{"formula": "alpha-quartz SiO2", "sg": "#154", "case": "complex of a P substitutional on Si and a B substitutional on Si, charge 0, C1 symmetry, local vibrational mode: the 2nd highest of 6", "xc": "r2SCAN meta-GGA", "angle of the motion from the c axis (for the defect's B) [degrees]": 66}